Compound	Symmetry	Method	Formation energy per atom [eV atom⁻¹]
InUI6	C2/m	r2SCAN+rVV10	-0.84
SrAlSi5O2N7	P1	r2SCAN	-1.75
Rb2AuSb	Cmcm	r2SCAN+rVV10	-0.58
MgSnTeO6	P-31c	r2SCAN	-1.77
PbPtO4	C2/m	r2SCAN+rVV10	-0.81
TiMo2GaC2	P63/mmc	r2SCAN	-0.49
Ba2CuGe3	Fmmm	r2SCAN	-0.60
LiCa2FeN2	P42/mnm	r2SCAN	-0.76
Ti3TaIn2	P-3m1	r2SCAN	-0.19
LiTlSe2	I-42d	r2SCAN+rVV10	-0.72
La2InGa2	Cmmm	r2SCAN	-0.73
Cs2WBr4F2	C2/m	r2SCAN+U+rVV10	-1.88
RbNaFeCl4	P21	r2SCAN+U+rVV10	-1.74
Cu5MnF12	C2/m	r2SCAN+U	-2.05
Rb10O3Br4	I4/mmm	r2SCAN+rVV10	-1.53
Eu3Ni13B2	P6/mmm	r2SCAN	-0.23
orthorhombic copper(II) tantalate	-	r2SCAN+U	-2.67
NaCa2MnCl8	P2/m	r2SCAN+U+rVV10	-2.09
Cs2Tb6N2Te7	C2/m	r2SCAN+rVV10	-1.77
ZrTiPt6	P63/mmc	r2SCAN	-1.00
ScMgRhCu	F-43m	r2SCAN	-0.49
Sr2PtCu	P21/m	r2SCAN	-0.54
Ti4AuAsN2	P-6m2	r2SCAN	-1.31
Cu6Au3Ga	P21/m	r2SCAN	-0.05